Cs3Sb (Fm-3m), at 2 GPa by PBE+D3 -> lowest optical phonon at the zone centre (negative if imaginary) 57.31 cm⁻¹
Ge2SbScSe5 (P3m1) by PBE (remark: doubtful) -> mean electron effective mass 0.58 electron masses
orthorhombic Zn<sub>2</sub>Cd<sub>4</sub>SeTe<sub>5</sub> (Pmm2, orthorhombic), +2.4% (010) biaxial strain by PBEsol -> hole mass (harmonic mean over directions) 0.121 m_e, energy relative to the unstrained cell 8.069 meV/atom, mean in-plane stress, positive in tension 1.824 GPa
Ti2ZrMoSi4 (C2/m) by PBE -> formation energy -0.53 eV per atom
tetragonal RbCd<sub>2</sub>AsSe (I-4m2, tetragonal) by PBE (remark: without LO-TO splitting) -> highest zone-center phonon frequency 185 cm⁻¹
monoclinic ordered Mg<sub>0.5</sub>Zn<sub>0.5</sub>O (Cm, monoclinic), Cm ordering, 50% unlike pairs by TPSS (remark: doubtful: it includes the strain energy of another functional's geometry) -> energy relative to the Cm order with 56% unlike pairs 0.348 meV/atom
monoclinic Sc<sub>5</sub>InAlN<sub>7</sub> (Cm, monoclinic), -1.6% (001) biaxial strain by r2SCAN -> hole mass (harmonic mean over directions) 0.570 m_e, energy relative to the unstrained cell 9.189 meV/atom, mean in-plane stress, positive in tension -8.097 GPa
W3S4Se2, sheet by PBEsol (remark: doubtful) -> electron affinity 3.40 eV